Compound, Space group, System, Method, Remark, Highest-frequency Γ mode without LO–TO splitting [cm⁻¹]
tetragonal K2Ag2SeTe, No. 99, uniaxial strain ε = +2.4% along [001], DFT (PBEsol), without LO-TO splitting, 142